Simulation summary

Compound  Space group  System  Theory  Remark  Surface energy γ [J/m2]
Hf5PtZn4  P4/mmm  (101) surface, 9.7 Å film  LDA  doubtful: it includes the strain energy of another functional's geometry  2.29
Ag4Zn5Al  P4/mmm, No. 123  (101)-oriented surface, slab thickness = 11.0 Å  BEEF-vdW  doubtful: it includes the strain energy of another functional's geometry  0.69
RhPt  P4/nmm  (101) surface, 10.2 Å film  rev-vdW-DF2  doubtful: it includes the strain energy of another functional's geometry  2.45
Au4Ag3  Immm, No. 71  (010)-oriented surface, slab thickness = 10.2 Å  EAM (force field)  -  1.02
Cu2Ni3Sn2  Cm  (010) surface, 9.7 Å film  r2SCAN  -  1.25
NbPtSi  Pnma  (010) surface, 7.6 Å film  PBEsol  -  2.61
La3Rh2In3  C2/m, No. 12  (010)-oriented surface, slab thickness = 9.6 Å  HSEsol  doubtful: it includes the strain energy of another functional's geometry  1.27
Sc3PtGa2Al3  P-62m, No. 189  (10-10)-oriented surface, slab thickness = 5.8 Å  r2SCAN  -  1.79
FeP4  C2221  (110) surface, 8.9 Å film  r2SCAN  -  1.32
Sc5Pt4Ga  P4/mmm, No. 123  (110)-oriented surface, slab thickness = 7.0 Å  PBEsol  -  1.35
TiNbCN  I41md, No. 109  (110)-oriented surface, slab thickness = 7.7 Å  SevenNet-0 (machine-learned potential)  -  2.44
SrCaGe  F-43m, No. 216  (110)-oriented surface, slab thickness = 7.8 Å  PBEsol  -  0.68
Eu2O2S  P-3m1, No. 164  (10-11)-oriented surface, slab thickness = 8.9 Å  PBEsol  -  1.35
In5GaSb6  C2  (100) surface, 6.8 Å film  MACE-MPA-0 (machine-learned potential)  -  0.40
Zr2Te  C2/m  (100) surface, 22.8 Å film  PET-OMat-S (machine-learned potential)  -  0.67
LaPt3Al2  Cmcm, No. 63  (110)-oriented surface, slab thickness = 19.0 Å  MACE-MPA-0 (machine-learned potential)  -  1.30
MgY2  P4/mmm  (110) surface, 5.2 Å film  WC  doubtful: it includes the strain energy of another functional's geometry  1.06
IrRhAl2  Fm-3m, No. 225  (110)-oriented surface, slab thickness = 10.5 Å  LDA  doubtful: it includes the strain energy of another functional's geometry  2.15
MgCu2SiSSe3  Cm, No. 8  (010)-oriented surface, slab thickness = 7.9 Å  PET-OMat-S+D3(BJ) (machine-learned potential)  -  0.77
Ba5Sr4Mg  P4/mmm  (101) surface, 12.9 Å film  HSE06  doubtful: it includes the strain energy of another functional's geometry  0.40
Ba3GeO  Pnma  (001) surface, 11.2 Å film  HSE06  -  0.42
MnFe3PtPd  Pmm2, No. 25  (110)-oriented surface, slab thickness = 8.5 Å  HSE06  doubtful: it includes the strain energy of another functional's geometry  1.59
MgNi2Si2  I4/mmm  (100) surface, 5.7 Å film  PBEsol  -  1.56
Y2SnC  P63/mmc, No. 194  (10-10)-oriented surface, slab thickness = 6.2 Å  PET-OMAD-S (machine-learned potential)  -  1.09
Cs2LaAgI6  P-3m1, No. 164  (10-10)-oriented surface, slab thickness = 14.5 Å  PBEsol+D3  doubtful: it includes the strain energy of another functional's geometry  0.21
Pd3Cu  P63/mmc, No. 194  (0001)-oriented surface, slab thickness = 6.7 Å  MEAM (force field)  -  1.34
VPdAu  I4mm, No. 107  (110)-oriented surface, slab thickness = 9.7 Å  PBEsol  -  1.95
TaMo8  I4/mmm, No. 139  (110)-oriented surface, slab thickness = 6.7 Å  r2SCAN+SOC  doubtful: it includes the strain energy of another functional's geometry  3.14
CdZn2STe2  P3m1, No. 156  (11-20)-oriented surface, slab thickness = 8.5 Å  r2SCAN  -  0.34
ZrIrNiAl  F-43m, No. 216  (110)-oriented surface, slab thickness = 8.8 Å  LDA  doubtful: it includes the strain energy of another functional's geometry  2.09
CaAlSi  I41md, No. 109  (110)-oriented surface, slab thickness = 13.4 Å  PBEsol  -  0.98
SrAu2AgZn2  P-3m1, No. 164  (11-20)-oriented surface, slab thickness = 6.7 Å  optPBE-vdW  doubtful: it includes the strain energy of another functional's geometry  0.81